compound	symmetry	case	experiment	theory	remark	result
Cs2Ba3Sr3	R3m	-1% uniaxial strain along [0001]	-	PBE+D4	-	density of electronic states g(E) within roughly 0.2 eV on either side of the Fermi level 1.651 states/eV per atom
AgInB2C2	P-3m1	at 3 GPa	-	PW91	-	density of electronic states g(E) within roughly 0.2 eV on either side of the Fermi level 0.188 states/eV per atom
CuY	Pm-3m	at 1 GPa	-	PBE	-	density of electronic states g(E) within roughly 0.2 eV on either side of the Fermi level 0.578 states/eV per atom; Fermi-surface average of vF 5.903 10⁵ m/s
AsClCu2	P3m1	-	-	PBE	-	density of electronic states g(E) within roughly 0.2 eV on either side of the Fermi level 0.298 states/eV per atom; Fermi-surface average of vF 5.509 10⁵ m/s
Fe3CoNi3	Cm	-	-	LDA	-	density of electronic states g(E) within roughly 0.2 eV on either side of the Fermi level 1.085 states/eV per atom; spin polarisation in the vicinity of the Fermi level -46.56 %; maximum atom-resolved spin moment 2.446 μ_B
Hg4SSeTe2	Pmm2	-	-	SCAN	doubtful	density of electronic states g(E) within roughly 0.2 eV on either side of the Fermi level 0.463 states/eV per atom
ordered Ru2Si0.5Ge0.5	P-6m2	on the lattice of Co4SiGe	-	PBE	-	density of electronic states g(E) within roughly 0.2 eV on either side of the Fermi level 1.084 states/eV per atom
HfSe6TaZr	-	2D sheet, +0.75% biaxial strain in its plane	-	PBEsol	-	density of electronic states g(E) within roughly 0.2 eV on either side of the Fermi level 0.326 states/eV per atom; strain energy 1.206 meV per atom; average in-plane stress (tensile positive) 0.647 N/m
Cd2MgO4Sn	P3m1	on the lattice of MgCd2ZnO4	-	LDA	-	density of electronic states g(E) within roughly 0.2 eV on either side of the Fermi level 0.106 states/eV per atom
AlTe4V	P-6m2	-	-	WC	-	density of electronic states g(E) within roughly 0.2 eV on either side of the Fermi level 0.574 states/eV per atom; spin polarisation in the vicinity of the Fermi level -29.21 %; maximum atom-resolved spin moment 0.852 μ_B
ordered In0.5Al0.5Sb	Cm	-	-	PBE	-	density of electronic states g(E) within roughly 0.2 eV on either side of the Fermi level 0.439 states/eV per atom
MgCu2-type W2Zr	-	-	-	PBE	-	density of electronic states g(E) within roughly 0.2 eV on either side of the Fermi level 0.468 states/eV per atom
CsCl-type CoSi	-	-	-	PBEsol	-	density of electronic states g(E) within roughly 0.2 eV on either side of the Fermi level 0.880 states/eV per atom; Fermi-surface average of vF 2.492 10⁵ m/s; spin polarisation in the vicinity of the Fermi level -55.19 %; maximum atom-resolved spin moment 0.539 μ_B
CuMnN2Rb	P-4m2	at 4.5 GPa	-	PBE	-	density of electronic states g(E) within roughly 0.2 eV on either side of the Fermi level 0.427 states/eV per atom; spin polarisation in the vicinity of the Fermi level 71.14 %; maximum atom-resolved spin moment 2.557 μ_B
rock-salt SiC	Fm-3m	-	-	PBEsol	-	density of electronic states g(E) within roughly 0.2 eV on either side of the Fermi level 0.141 states/eV per atom; relative energy vs. the R3m polymorph 657.3 meV per atom
CFLa2	R-3m	-	-	r2SCAN	-	density of electronic states g(E) within roughly 0.2 eV on either side of the Fermi level 0.346 states/eV per atom; Fermi-surface average of vF 5.905 10⁵ m/s
CoFe2Ni	P4/mmm	-0.75% biaxial strain in the (001) plane	-	PBE	-	density of electronic states g(E) within roughly 0.2 eV on either side of the Fermi level 1.240 states/eV per atom; Fermi-surface average of vF 2.383 10⁵ m/s; spin polarisation in the vicinity of the Fermi level -74.53 %; maximum atom-resolved spin moment 2.757 μ_B; strain energy 0.197 meV per atom; mean in-plane stress (negative in compression) -0.488 GPa
NbReS2Se2	P3m1	-	-	revPBE	-	density of electronic states g(E) within roughly 0.2 eV on either side of the Fermi level 0.789 states/eV per atom
ordered Zn0.5Hg0.5S	P4/mmm	-	-	PBE	-	density of electronic states g(E) within roughly 0.2 eV on either side of the Fermi level 0.269 states/eV per atom; Fermi-surface average of vF 6.304 10⁵ m/s
IN2ScV2	P-6m2	-	-	optB88-vdW	-	density of electronic states g(E) within roughly 0.2 eV on either side of the Fermi level 0.790 states/eV per atom; spin polarisation in the vicinity of the Fermi level 0.09 %; maximum atom-resolved spin moment 0.501 μ_B
EuO	Fm-3m	-0.5% uniaxial strain along [111]	-	LAK	doubtful	density of electronic states g(E) within roughly 0.2 eV on either side of the Fermi level 0.421 states/eV per atom; spin polarisation in the vicinity of the Fermi level 89.66 %
AgAl	P-6m2	-1% biaxial strain in the (0001) plane	-	TPSS	-	density of electronic states g(E) within roughly 0.2 eV on either side of the Fermi level 0.238 states/eV per atom; Fermi-surface average of vF 9.971 10⁵ m/s; strain energy 1.631 meV per atom; mean in-plane stress (negative in compression) -1.465 GPa
HNiS2	Cmcm	-	-	PBEsol	-	density of electronic states g(E) within roughly 0.2 eV on either side of the Fermi level 0.317 states/eV per atom
B2GaN4Sb	Amm2	on the lattice of AlGaB2N4	-	PBEsol	-	density of electronic states g(E) within roughly 0.2 eV on either side of the Fermi level 0.155 states/eV per atom
Ge2NiSi2Ta	F222	-	-	PBE	-	density of electronic states g(E) within roughly 0.2 eV on either side of the Fermi level 0.615 states/eV per atom
DyNaS2	R-3m	-	-	MS2	-	density of electronic states g(E) within roughly 0.2 eV on either side of the Fermi level 0.666 states/eV per atom; Fermi-surface average of vF 0.867 10⁵ m/s; spin polarisation in the vicinity of the Fermi level -83.41 %; maximum atom-resolved spin moment 4.715 μ_B
C2Hf2NNb	I4mm	-	-	PBE	-	density of electronic states g(E) within roughly 0.2 eV on either side of the Fermi level 0.293 states/eV per atom; free-carrier plasma energy averaged over all directions 5.733 eV; in-plane Drude plasma frequency 6.456 eV; free-carrier plasma energy in the c direction 3.903 eV; direction-averaged ρλ 11.04 10⁻¹⁶ Ω m²; bulk resistivity × MFP, basal plane 9.068 10⁻¹⁶ Ω m²
GeNb2Si3Ta2	Pm	+1.5% biaxial strain in the (001) plane, other dimensions held	-	LDA	-	density of electronic states g(E) within roughly 0.2 eV on either side of the Fermi level 0.434 states/eV per atom
FeNi	Fmmm	+2% uniaxial strain along [100]	unstrained Fe0.5Ni0.5 (alloy, Fm-3m): ordered moment = 2.6 μB (for Fe, neutron diffraction and magnetometry)	PBE	-	density of electronic states g(E) within roughly 0.2 eV on either side of the Fermi level 0.881 states/eV per atom; spin polarisation in the vicinity of the Fermi level -62.78 %; maximum atom-resolved spin moment 2.668 μ_B
NiP4Pb3	I-42m	at 4 GPa	-	PBE	-	density of electronic states g(E) within roughly 0.2 eV on either side of the Fermi level 0.230 states/eV per atom
GeNbSiTa	Pmm2	-	-	PBEsol	-	density of electronic states g(E) within roughly 0.2 eV on either side of the Fermi level 0.399 states/eV per atom
Cu2NiSn	Pmmn	+4.5% biaxial strain in the (001) plane	-	PBE	-	density of electronic states g(E) within roughly 0.2 eV on either side of the Fermi level 0.475 states/eV per atom; strain energy 24.83 meV per atom; mean in-plane stress (negative in compression) 5.560 GPa